According to transition-state theory on r2SCAN+rVV10 (no better than guessing on published processes), the initial uptake of bis(ethylcyclopentadienyl)ruthenium after the inhibitor (dimethylamino)trimethylsilane (100 Pa; a full layer wherever it stays) on clean Ru(0001) slab versus a β-Si$_3$N$_4$(0001) slab with mixed termination (6.0 OH + 6.0 NH per nm²) (precursor pressure of 10 Pa) (remark: this method missed its lab check on sticking probabilities; first steps on ideal surfaces, not a film's selectivity; the slab has a lower form; this approach missed its lab check on selectivity; uptake on Ru(0001) is rough; uptake on hydroxylated Si3N4 may be too high) has a log10 of the uptake rate on Ru(0001) over that on hydroxylated Si$_3$N$_4$ at 150 °C of 33.8, a log10 of the uptake rate on Ru(0001) over that on hydroxylated Si$_3$N$_4$ at 250 °C of 27.2 and a log10 of the uptake rate on Ru(0001) over that on hydroxylated Si$_3$N$_4$ at 350 °C of 22.6.

At the scalar-relativistic r2SCAN level, an isolated pair of neutral Pt and Au atoms (lowest electronic state found, spin-unrestricted) (remark: spin-contaminated, so the true ground state's may differ) shows a net number of unpaired electrons at 0.45 Å of 1 and a net number of unpaired electrons at 1.3 Å of 1.

At the ωB97X-D3(BJ) level, gaseous MoPhCl5⁺ (doublet, rearranged, cation of: pentachloro(phenyl)molybdenum) shows a shortest d(Mo–C) of 3.589 angstrom and a shortest d(Mo–Cl) of 2.171 angstrom.

According to B3LYP-D4/C-PCM, the first transition state in the aqueous cleavage of the Ge-S bond of Ge(OH)3-SGeH3 (a cluster model of sulfur-passivated germanium) by OH⁻ (3 further explicit waters, etchant at 1 mol/L, associative path; at this point: Ge-O forms) has a Ge-S bond distance (bond to the leaving group) of 2.223 angstrom, a modulus of the imaginary frequency ω$_i$ of 114 cm^-1, a germanium–oxygen separation along the forming bond of 2.654 angstrom and a forming bond–leaving group bond angle of 81 °.